Calculated properties

1. AgNiPBr (R3m): DFT-r2SCAN calculated bandgap energy 0.00 eV
2. Ba₂TiRuO₆ (P4/mmm): DFT-PBE average volume per atom 13.1 Å³ per atom
3. AsNbTe₄, freestanding sheet: DFT-HSE06 calculated bandgap energy 0.00 eV
4. YZnGaO₄ (R3m): DFT-PBE lowest zone-center optical phonon frequency (negative if imaginary) 94.59 cm^-1
5. cobalt monoaluminide (R3̄m): LAK density of states within about 0.2 eV of the Fermi energy 0.494 states/eV per atom, average vF 4.720 10⁵ m/s, spin polarisation in the vicinity of the Fermi level -43.16 %, largest local magnetic moment (spin contribution) 1.559 μB
6. BaSc2Si2 (P4mm): DFT-HSE06 calculated bandgap energy 1.21 eV
7. MgHg₄S₅ (I4̄), ε_[110] = -1.5%, uniaxial: DFT-HSE06 calculated Eg^dir 1.122 eV
8. Bi4Te3Se3, sheet: DFT-PBEsol ionization potential 5.68 eV
9. rock-salt titanium(III) nitride: PBE+D2 (remark: without LO-TO splitting) highest Γ-point phonon frequency 508 cm^-1
10. In₂Ga₄PAs₅ (Pm), (001) biaxial strain, ε = +0.8%: LAK calculated bandgap energy 0.73 eV
11. IrFeCTe (Pmn2₁): DFT-HSE06 magnetization M 0.00 Bohr magnetons per atom
12. WTi₃Si₃Ge (Pm), (001) biaxial strain, ε = +1.2%: DFT-PBE calculated bandgap energy 0.00 eV
13. TiMoS4 (P-6m2): PBE+D3(BJ) average volume per atom 17.7 Å³ per atom
14. Al3AsSb2 (P3m1), +3% biaxial strain in the (11-20) plane: DFT-PBE (remark: without LO-TO splitting) highest Γ-point phonon frequency 317 cm^-1
15. MnFePd6 (P4/mmm), +1.5% biaxial strain in the (001) plane, other dimensions held: DFT-PBEsol average nearest-neighbor distance ⟨dNN⟩ 2.726 angstrom, min. Mn–1NN distance 2.748 angstrom, longest Mn bond length in the first coordination shell 2.754 angstrom
16. Pb2SSe, sheet: DFT-PBEsol (remark: doubtful) electron affinity 3.17 eV
17. indium(II) selenide, freestanding sheet, isotropic in-plane strain of -0.75%: DFT (LDA) orientationally averaged effective hole mass (harmonic average) 3.906 m_0
18. Mg₃Hf₂O₇ (Cmc2₁): DFT-PBEsol (remark: doubtful) orientationally averaged effective hole mass (harmonic average) 2.460 m_0
19. gamma-Si3N4 (Fd-3m): DFT (LDA) calculated bandgap energy 3.21 eV [expt.: band gap = 5.05 eV (γ, spinel, direct)]
20. Zn2Ta2O7 (Fd-3m): MACE-MPA-0 (machine-learned potential) formation enthalpy -2.33 eV atom⁻¹
21. Hf₂WVO₈ (C2/m), (001) biaxial strain, ε = -2%: DFT-PBE magnetization M 0.25 Bohr magnetons per atom
22. CrCuAs (P6̄2m): DFT (LDA) (remark: not the ground state) magnetization M 1.27 Bohr magnetons per atom
23. AlPS₂Te₂ (C2), (001) biaxial strain, ε = -1.5%: PBE+D3(BJ) strain energy Es 0.881 meV/atom, ⟨σ∥⟩ (tension positive) -0.313 GPa
24. FeCoMnNi (Pmmm), lattice fixed to that of FeCoPtNi: RPBE density of states within about 0.2 eV of the Fermi energy 1.166 states/eV per atom, spin polarisation in the vicinity of the Fermi level -62.66 %, largest local magnetic moment (spin contribution) 3.462 μB